According to DFT-r2SCAN, CuNb₃S₆Sn (space group P6₃) has an atomic volume of 19.6 Å³ per atom.
According to DFT-r2SCAN, GaLiMo₄O₈ (space group F4̄3m) has an atomic volume of 10.9 Å³ per atom.
According to r2SCAN+rVV10, AsBaK (space group F4̄3m) has an atomic volume of 38.9 Å³ per atom.
At the DFT-r2SCAN level, As₂EuGaSi₅Zn (space group P3̄m1) shows an atomic volume of 21.4 Å³ per atom.